DFT results

crystal & space group & case & functional & remark & result \\
\hline
monoclinic HfO2 & P21/c & S on O's site, on the O site with 3 Hf neighbours at a mean 2.08 Å, net spin 0 μB at charge +4 and 1 μB at charge +3, in a metastable form at charge +3 & HISS + one-dimensional multiphonon theory with HSE06 coupling & it has rearranged away from the named sites; the same atoms are lower as another defect; a lower electronic state was found; one charge is never the lowest (negative U); the host also self-traps holes; the repulsion is overstated; depends on where the coupling is taken; such values missed their lab check badly, and real capture can be far faster & hole-capture cross section of the +3 charge state at 300 K, direct multiphonon process 8.3e-23 cm² \\
β-Si3N4 & P63/m & Sb on N's site, on the N site with 3 Si neighbours at a mean 1.74 Å, net spin 0 μB at charge +2 and 1 μB at charge +1, in a metastable form at charge +2 & r²SCAN + one-dimensional multiphonon theory with HSE06 coupling & it has rearranged away from the named sites; one charge is never the lowest (negative U); depends on where the coupling is taken; such values missed their lab check badly, and real capture can be far faster & hole-capture cross section of the +1 charge state at 300 K, direct multiphonon process 8.2e-19 cm² \\
4H-carborundum & - & interstitial H neighboring interstitial H (H_i–H_i), total magnetic moment 1 μB for q = -1 and 0 μB for q = -2 & HSE06 + one-dimensional multiphonon theory & one charge is never the lowest (negative U); the pair isn't bound at some charges; the carrier changes its orbital on the way; such values missed their lab check badly, and real capture can be far faster & direct MPE electron capture cross section at 300 K (initial charge -1) 2e-18 cm²; direct MPE electron capture cross section at 150 K (initial charge -1) 3.8e-19 cm²; direct MPE electron capture cross section at 450 K (initial charge -1) 5.8e-18 cm²; electron capture coefficient C_n at 300 K by direct multiphonon capture, initial charge state -1 3.8e-11 cm³/s; thermal activation energy of σ_n near 300 K, electron capture at q = -1 0.07 eV \\
alpha-quartz silicon dioxide & - & Cr-on-Si substitution (Cr_Si), total magnetic moment 1 μB for q = +1 and 2 μB for q = 0 & DD-r²SCAN + one-dimensional multiphonon theory with HSE06 coupling & from an extrapolated curve; depends on where the coupling is taken; such values missed their lab check badly, and real capture can be far faster & hole-capture cross section of the 0 charge state at 300 K, direct multiphonon process 1.5e-17 cm² \\